{"formula": "CuGa3As2Te2", "sg": "P-4m2", "case": "Bi substituting for As, 1 in 8", "xc": "r2SCAN", "a-axis lattice constant [Å]": 4.156, "c [Å]": 11.82, "⟨d_NN⟩ (dopant site, 4-fold coordination) [Å]": 2.669, "relative change in volume per atom [%]": 2.185}
{"formula": "Cs2MnSnTe4", "sg": "#2", "case": "Cu_Mn center, 1/4 substitution", "xc": "r2SCAN", "a-axis lattice constant [Å]": 6.871, "b lattice parameter [Å]": 8.296, "c [Å]": 13.69, "⟨d_NN⟩ (dopant site, 4-fold coordination) [Å]": 2.638, "relative change in volume per atom [%]": -0.988}